perovskite modification of GdScO3, (111)-oriented film under 0% biaxial strain, space group P21/c, pseudocubic setting with a ≤ b ≤ c by PBEsol on r2SCAN+rVV10 geometries (remark: not checked against measurements; functionals give different space groups) → mean Born effective charge of O along a -2.49 e, mean Born effective charge of O along b -2.71 e, mean Born effective charge of O along c -2.71 e